Calculated properties

* tetragonal MgTiRhZn [P4mm, No. 99]: DFT (r2SCAN) compression modulus 98 GPa
* monoclinic Na$_{3}$Sr$_{2}$PdO$_{6}$ [C2/m, No. 12]: DFT (r2SCAN) μ$_{0M}$ 0.069 T, spin polarization ratio at the Fermi level -100 %
* triclinic Ag$_{4}$Hg$_{3}$Sn$_{2}$Se$_{9}$ [P1, No. 1]: r2SCAN+rVV10 VB1–VB2 splitting 0.03 eV
* hexagonal AgCuCr$_{2}$O$_{4}$ [P$\bar{6}$m2, No. 187]: r2SCAN+U shifted to the HSE06 gap refractive index perpendicular to the c axis at 589 nm 2.63, real part of the refractive index for E ∥ c at 589 nm 2.46